Simulation summary

chalcopyrite CuBSe2 (I-42d), +1% biaxial strain in the (100) plane, other dimensions held; HSE06; calculated smallest direct gap: 2.490 eV; median energy of the optical transitions: 6.245 eV; energy relative to the unstrained cell: 2.603 meV/atom; mean in-plane stress, positive in tension: 2.103 GPa
ZnK₂GeSe₄ (P4/nbm), lattice parameters set to Rb₂ZnGeSe₄ values; B3LYP; calculated smallest direct gap: 2.737 eV
Pb₃BeTe₃S (R3m); HISS+SOC; calculated smallest direct gap: 1.282 eV; hole mass (harmonic mean over directions): 0.373 m_e
C₁₂O₁₂Ru₄S₄ (I4̄3m), pressure: 4.5 GPa; GLLB-SC; calculated smallest direct gap: 4.079 eV